When Rh4NiAu [P4/mmm] is calculated with WC, the N(E) within ~0.2 eV of E_F is 1.663 states/eV per atom.
We ran r²SCAN on ordered Hf₀.₅Ti₀.₅Au [#99] and found that its N(E) within ~0.2 eV of E_F is 0.490 states/eV per atom and its mean carrier speed at the Fermi energy is 4.601 10⁵ m/s.
We ran r2SCAN+SOC on PtAl7 [Fmmm] and found that its N(E) within ~0.2 eV of E_F is 0.302 states/eV per atom.
When HfSnSe₃Te [#156] is calculated with LDA, the N(E) within ~0.2 eV of E_F is 0.144 states/eV per atom.
When Si₂CGe [#115] (-1% uniaxial strain along [100]) is calculated with r2SCAN+SOC, the N(E) within ~0.2 eV of E_F is 0.047 states/eV per atom.
When Fe₂Pd₂Al [#166] (on the lattice of Fe2Co2Al) is calculated with PBEsol, the N(E) within ~0.2 eV of E_F is 0.852 states/eV per atom, the spin polarization near the Fermi level is -50.15 % and the highest spin magnetic moment among all atomic sites is 2.160 μ_B.
When Ir₂In₂B [#71] (at 4.5 GPa) is calculated with PBEsol, the N(E) within ~0.2 eV of E_F is 0.317 states/eV per atom.
When ordered GaP₀.₂Sb₀.₈ [#160] is calculated with PBEsol, the N(E) within ~0.2 eV of E_F is 0.040 states/eV per atom, the arithmetic mean of the Voigt and Reuss shear moduli is 32.39 GPa, the modulus of elasticity (Hill average) is 81.40 GPa, the elastic tensor component C11 is 102.2 GPa, the elastic tensor component C12 is 34.91 GPa and the elastic tensor component C13 is 28.32 GPa.